Simulation summary

Pd3MnHf4 (P4/mmm) by HSE → bulk modulus 159 GPa
InAgMgTe3 (Cm) by PET-MAD-S 1.6 (machine-learned potential) → bulk modulus 38 GPa
ScCuBe2Te4 (Aem2) by SevenNet-0+D3(BJ) (machine-learned potential) → bulk modulus 51 GPa
PbIr2B2 (I4/mmm) by PET-OMAD-S (machine-learned potential) → bulk modulus 157 GPa
NiMo7 (P2/m) by MACE-MPA-0 (machine-learned potential) → bulk modulus 277 GPa
ytterbium dibromide (YbBr2) (Pnnm) by GGA-PBEsol → bulk modulus 24 GPa
MgSnCd3Se5 (R3m) by PET-OMat-S (machine-learned potential) → bulk modulus 56 GPa
CrSO6 (P4/mmm) by CHGNet 0.3.0 (machine-learned potential) → bulk modulus 106 GPa